First-principles data

Q: What does harmonic transition-state theory on optB88-vdW//rev-vdW-DF2 give for the reaction PH* → H* + P* on Mo(110) (remark: the same calculation in rev-vdW-DF2 missed its lab check on barriers)?
A: The log10(k1/s⁻¹), forward step, T = 200 °C is 11.9, the log10(k1/s⁻¹), forward step, T = 300 °C is 12.1, the log10(k1/s⁻¹), forward step, T = 400 °C is 12.3 and the log10 of the reverse rate constant in s⁻¹ at 300 °C, per site at unit coverages is 5.3.

Q: What does harmonic transition-state theory on rev-vdW-DF2 give for the CoSi(100) surface reaction SiHN(C(CH3)(NCH(CH3)2))(CH(CH3)2) → SiN(C(CH3)(NCH(CH3)2))(CH(CH3)2) + H (Co/Si termination, all species adsorbed) (remark: this method missed its lab check on barriers)?
A: The log10(k1/s⁻¹), forward step, T = 200 °C is 8.9, the log10(k1/s⁻¹), forward step, T = 300 °C is 9.7, the log10(k1/s⁻¹), forward step, T = 400 °C is 10.2 and the log10 of the reverse rate constant in s⁻¹ at 300 °C, per site at unit coverages is 11.0.

Task: estimate the harmonic transition-state theory on rev-vdW-DF2 result for the reaction cyclo[CCCH2CHCHCHCH2CH]* → cyclo[CCCH2CHCHCCH2CH]* + H* on Rh(111) (remark: this method missed its lab check on barriers).
Answer: log10(k1/s⁻¹), forward step, T = 200 °C 8.2, log10(k1/s⁻¹), forward step, T = 300 °C 9.0, log10(k1/s⁻¹), forward step, T = 400 °C 9.6 and log10 of the reverse rate constant in s⁻¹ at 300 °C, per site at unit coverages 7.2

Q: What does harmonic transition-state theory on rev-vdW-DF2 give for the reaction AlCl2I* → AlClI* + Cl* on Al-terminated θ-CuAl2(001) (remark: this method missed its lab check on barriers)?
A: The log10(k1/s⁻¹), forward step, T = 200 °C is 8.8, the log10(k1/s⁻¹), forward step, T = 300 °C is 9.5, the log10(k1/s⁻¹), forward step, T = 400 °C is 9.9, the log10 of the reverse rate constant in s⁻¹ at 300 °C, per site at unit coverages is 9.7 and the reactive sticking coefficient at 300 °C (log10) is 0.0.

Task: estimate the harmonic transition-state theory on RPBE//rev-vdW-DF2 result for the reaction MoF5* + SiCl3* → MoF4* + SiCl3F* on Si-terminated hexagonal MoSi2(10-11) (remark: the surface itself rearranges; further bonds break past the saddle).
Answer: log10 of the forward rate coefficient in s⁻¹ per surface site at 200 °C, for unit coverages of the reactants -0.5, log10 of the forward rate coefficient in s⁻¹ per surface site at 300 °C, for unit coverages of the reactants 1.9, log10 of the forward rate coefficient in s⁻¹ per surface site at 400 °C, for unit coverages of the reactants 3.7 and log10 of the reverse rate constant in s⁻¹ at 300 °C, per site at unit coverages -3.8

Q: What does harmonic transition-state theory on RPBE//rev-vdW-DF2 give for CH3CH(CH3)CH3* → CH3CH(CH2)CH3* + H* on Al/Ir-terminated IrAl(110) (remark: the reactant is unbound in this method, so this means little)?
A: The log10(k1/s⁻¹), forward step, T = 200 °C is 4.2, the log10(k1/s⁻¹), forward step, T = 300 °C is 5.7 and the log10(k1/s⁻¹), forward step, T = 400 °C is 6.7.

Task: estimate the harmonic transition-state theory on RPBE//rev-vdW-DF2 result for the reaction Ru(cod)* + O* → Ru* + cyclo[CH(O)CH2CH2CHCHCH2CH2CH]* on Ru(0001) (cod: 1,5-cyclooctadiene) (remark: the saddle is only one stage's, and another may be higher; the barrier may be too low, as DFT didn't follow the whole path; DFT didn't follow the whole path).
Answer: log10 of the forward rate coefficient in s⁻¹ per surface site at 200 °C, for unit coverages of the reactants -16.6, log10 of the forward rate coefficient in s⁻¹ per surface site at 300 °C, for unit coverages of the reactants -11.5, log10 of the forward rate coefficient in s⁻¹ per surface site at 400 °C, for unit coverages of the reactants -7.9 and log10 of the reverse rate constant in s⁻¹ at 300 °C, per site at unit coverages 2.8

Task: estimate the harmonic transition-state theory on optB88-vdW//rev-vdW-DF2 result for the reaction CH3N* → CH2N* + H* on Si-terminated C54-TiSi2(111) (remark: the same calculation in rev-vdW-DF2 missed its lab check on barriers).
Answer: log10(k1/s⁻¹), forward step, T = 200 °C 1.3, log10(k1/s⁻¹), forward step, T = 300 °C 3.3, log10(k1/s⁻¹), forward step, T = 400 °C 4.7 and log10 of the reverse rate constant in s⁻¹ at 300 °C, per site at unit coverages 8.4